Computed values

Compound  Space group  Method  Remark  Alloy formation enthalpy from the Pm-3n parent compounds Ta3Sn and Ta3Pb [meV atom⁻¹]
PbSnTa6  Pm-3, no. 200  PBEsol  doubtful: the cell and its end members may not have kept one structure  -0.031